DFT results

Crystal, Symmetry, System, Functional, Surface energy [J m⁻²]
Ba2CuF6(104) surface, "I4/mmm, No. 139", "terminated by 1.5 F (out of CuF6) over Ba, CuF4.5 (out of CuF6) and Ba", r²SCAN, 0.53
NiZnSb, F-43m, "(110) surface, ending in half a plane of NiZnSb over NiZnSb", r²SCAN, 1.09
Cu2ZrTe3(20-1) surface, "C2/m, No. 12", terminated by Te over Te and Zr, r2SCAN+rVV10, 0.33
BeGeAs2(001) surface, "I-42d, No. 122", terminated by half a layer of As over BeGe, r²SCAN, 1.07
olivine-type NaHoGeO4(101) surface, -, terminated by half a layer of Na over 3 O, r²SCAN, 1.08
Sr2SnSbAs(10-1) surface, "P21/m, No. 11", terminated by Sn over Sb, r2SCAN+rVV10, 0.51
Ba2TmCu3O6(103) surface, "P4/mmm, No. 123", terminated by O over O and O, r²SCAN, 0.94
LaMg2Ni, Cmcm, "(001) surface, ending in Mg over LaNi", r²SCAN, 0.99
YZnGa(10-12) surface, "P63/mmc, No. 194", terminated by ZnGa over 2 Y, r²SCAN, 1.14
Ca2YSbO6(11-20) surface, "R-3, No. 148", terminated by O over O and O, r²SCAN, 1.28
CuGa2AsSe2(116) surface, "I-4m2, No. 119", terminated by CuGa2AsSe2 over CuGa2AsSe2, r²SCAN, 0.51
ZrGeTe(001) surface, "P4/nmm, No. 129", terminated by Te over Zr, r²SCAN, 0.07